Calculated properties

Formula & Symmetry & Case & Functional & Remark & Result \\
\hline
cubic yttrium oxide & - & Ta interstitial defect (Ta$_{i}$), in the lowest form on its migration path & r²SCAN & not checked against measurements & relaxation volume (charge +2, Fermi level at the valence band top) 13.2 Å³; relaxation volume (charge +2, Fermi level at the conduction band bottom) 21.9 Å³ \\
MoN (molybdenum mononitride) & Pnma & F bound to the Mo vacancy, F next to 2 Mo and 3 N, host N displaced off the lattice sites & r²SCAN & rough, from a coarse k-mesh & relaxation volume 3.8 Å³ \\
monoclinic zirconia & P2$_{1}$/c & vacancy on the O sublattice adjacent to Ca replacing Zr (VO–CaZr), in its lowest form at each charge & HSE06 & not checked against measurements & relaxation volume (charge 0) 4.7 Å³; slope of the formation energy with tensile biaxial strain in the (001) plane (charge 0) -85 meV/%; slope of the formation energy with tensile strain under uniaxial stress along [100] (charge 0) -33 meV/% \\
zircon-type hafnium silicate & - & vacancy on the O sublattice adjacent to La replacing Hf (VO–LaHf), in its lowest form at each charge & HSE06 & not checked against measurements & relaxation volume (charge +1, Fermi level at the valence band top) 14.1 Å³; relaxation volume (charge +1, Fermi level at the conduction band bottom) 18.0 Å³; slope of the formation energy with tensile biaxial strain in the (001) plane (charge +1, Fermi level at the valence band top) -201 meV/%; slope of the formation energy with tensile strain under uniaxial stress along [100] (charge +1, Fermi level at the valence band top, minimum over orientations) -111 meV/%; slope of the formation energy with tensile strain under uniaxial stress along [100] (charge +1, Fermi level at the valence band top, maximum over orientations) -80 meV/% \\
alpha-Al2O3 & R-3c & F on O's site next to La on Al's site, in its lowest form at each charge & HSE06 & not checked against measurements & relaxation volume (charge -1, Fermi level at the valence band top) 21.9 Å³; relaxation volume (charge -1, Fermi level at the conduction band bottom) 13.7 Å³; slope of the formation energy with tensile biaxial strain in the (001) plane (charge -1, Fermi level at the valence band top) -843 meV/%; slope of the formation energy with tensile strain under uniaxial stress along [100] (charge -1, Fermi level at the valence band top, minimum over orientations) -308 meV/%; slope of the formation energy with tensile strain under uniaxial stress along [100] (charge -1, Fermi level at the valence band top, maximum over orientations) -284 meV/% \\
cubic gallium phosphide & - & Si replacing P (SiP), in its lowest form at each charge & HSE06 & not checked against measurements & relaxation volume (charge -1, Fermi level at the valence band top) 4.1 Å³; relaxation volume (charge -1, Fermi level at the conduction band bottom) 7.3 Å³; slope of the formation energy with tensile biaxial strain in the (001) plane (charge -1, Fermi level at the valence band top) -26 meV/%; slope of the formation energy with tensile strain under uniaxial stress along [110] (charge -1, Fermi level at the valence band top) -12 meV/% \\
4H-SiC & P63mc & vanadium (V, which isn't a vacancy) on Si's site next to interstitial H, in its lowest form at each charge & HSE06 & not checked against measurements & relaxation volume (charge +1, Fermi level at the valence band top) 7.1 Å³; relaxation volume (charge +1, Fermi level at the conduction band bottom) 7.5 Å³; slope of the formation energy with tensile biaxial strain in the (001) plane (charge +1, Fermi level at the valence band top) -261 meV/%; slope of the formation energy with tensile strain under uniaxial stress along [100] (charge +1, Fermi level at the valence band top, minimum over orientations) -108 meV/%; slope of the formation energy with tensile strain under uniaxial stress along [100] (charge +1, Fermi level at the valence band top, maximum over orientations) -101 meV/% \\
α-gallium nitride & - & Os replacing Ga (OsGa), in its lowest form at each charge & DD-r²SCAN & not checked against measurements & relaxation volume (charge +1, Fermi level at the valence band top) 3.8 Å³; relaxation volume (charge +1, Fermi level at the conduction band bottom) 9.8 Å³; slope of the formation energy with tensile biaxial strain in the (001) plane (charge +1, Fermi level at the valence band top) -129 meV/%; slope of the formation energy with tensile strain under uniaxial stress along [100] (charge +1, Fermi level at the valence band top) -43 meV/% \\
monoclinic hafnium oxide & - & Nb replacing Hf adjacent to N replacing O (NbHf–NO), in its lowest form at each charge & DD-r²SCAN & the pair may not be bound; not checked against measurements & relaxation volume (charge -2, Fermi level at the valence band top) 8.0 Å³; relaxation volume (charge -2, Fermi level at the conduction band bottom) 5.5 Å³ \\
HfZrO$_{4}$ (HZO) & Pc & Sc replacing Hf adjacent to N replacing O (ScHf–NO), an ordered alloy, in its lowest form at each charge & r²SCAN & not checked against measurements & relaxation volume (charge +2, Fermi level at the valence band top) 4.1 Å³; relaxation volume (charge +2, Fermi level at the conduction band bottom) 8.2 Å³; slope of the formation energy with tensile biaxial strain in the (001) plane (charge +2, Fermi level at the valence band top) -81 meV/%; slope of the formation energy with tensile strain under uniaxial stress along [100] (charge +2, Fermi level at the valence band top) -3 meV/% \\
zinc-blende gallium arsenide & F-43m & Si replacing As adjacent to Si replacing As (SiAs–SiAs), in its lowest form at each charge & HSE06 & - & relaxation volume (charge 0) -1.5 Å³; slope of the formation energy with tensile biaxial strain in the (001) plane (charge 0, minimum over orientations) -27 meV/%; slope of the formation energy with tensile biaxial strain in the (001) plane (charge 0, maximum over orientations) 78 meV/%; slope of the formation energy with tensile strain under uniaxial stress along [110] (charge 0, minimum over orientations) -33 meV/%; slope of the formation energy with tensile strain under uniaxial stress along [110] (charge 0, maximum over orientations) 109 meV/% \\
bromellite (beryllium oxide) & - & Li replacing Be adjacent to Li replacing Be (LiBe–LiBe), in its lowest form at each charge & HSE06 & not checked against measurements & relaxation volume (charge -1, Fermi level at the valence band top) 10.1 Å³; relaxation volume (charge -1, Fermi level at the conduction band bottom) 2.1 Å³; slope of the formation energy with tensile biaxial strain in the (001) plane (charge -1, Fermi level at the valence band top) -355 meV/%; slope of the formation energy with tensile strain under uniaxial stress along [100] (charge -1, Fermi level at the valence band top, minimum over orientations) -138 meV/%; slope of the formation energy with tensile strain under uniaxial stress along [100] (charge -1, Fermi level at the valence band top, maximum over orientations) -131 meV/% \\
ZnTe & F-43m & vacancy of Te next to a vacancy of Zn, in its lowest form at each charge & r²SCAN & not checked against measurements & relaxation volume (charge -2, Fermi level at the valence band top) -32.5 Å³; relaxation volume (charge -2, Fermi level at the conduction band bottom) -64.9 Å³; slope of the formation energy with tensile biaxial strain in the (001) plane (charge -2, Fermi level at the valence band top, minimum over orientations) 68 meV/%; slope of the formation energy with tensile biaxial strain in the (001) plane (charge -2, Fermi level at the valence band top, maximum over orientations) 139 meV/%; slope of the formation energy with tensile strain under uniaxial stress along [110] (charge -2, Fermi level at the valence band top, minimum over orientations) 25 meV/%; slope of the formation energy with tensile strain under uniaxial stress along [110] (charge -2, Fermi level at the valence band top, maximum over orientations) 101 meV/% \\
wurtzite AlN & P63mc & Sc on Al's site next to Si on Al's site, in its lowest form at each charge & r²SCAN & not checked against measurements & relaxation volume (charge -1, Fermi level at the valence band top) 8.8 Å³; relaxation volume (charge -1, Fermi level at the conduction band bottom) 2.1 Å³; slope of the formation energy with tensile biaxial strain in the (001) plane (charge -1, Fermi level at the valence band top) -265 meV/%; slope of the formation energy with tensile strain under uniaxial stress along [100] (charge -1, Fermi level at the valence band top, minimum over orientations) -116 meV/%; slope of the formation energy with tensile strain under uniaxial stress along [100] (charge -1, Fermi level at the valence band top, maximum over orientations) -74 meV/% \\
W$_{2}$C (ditungsten carbide) & P-31m & N interstitial defect (N$_{i}$), another low site, N next to 6 W and 1 C, host C displaced off the lattice sites, 2.02 Å from the nearest ideal W site & r²SCAN & rough, from a coarse k-mesh & relaxation volume 4.0 Å³ \\
diamond cubic silicon & - & H interstitial defect adjacent to substitutional Au (H$_{i}$–Au$_{Si}$), in its lowest form at each charge & r²SCAN & the spin is unsure & relaxation volume (charge 0) 6.3 Å³; slope of the formation energy with tensile biaxial strain in the (001) plane (charge 0, minimum over orientations) -103 meV/%; slope of the formation energy with tensile biaxial strain in the (001) plane (charge 0, maximum over orientations) -21 meV/%; slope of the formation energy with tensile strain under uniaxial stress along [110] (charge 0, minimum over orientations) -87 meV/%; slope of the formation energy with tensile strain under uniaxial stress along [110] (charge 0, maximum over orientations) -3 meV/% \\
beta-Si3N4 & P63/m & Al on Si's site next to Mg on Si's site, in its lowest form at each charge & DD-r²SCAN & the pair may not be bound; not checked against measurements & relaxation volume (charge -2, Fermi level at the valence band top) 14.5 Å³; relaxation volume (charge -2, Fermi level at the conduction band bottom) 10.0 Å³ \\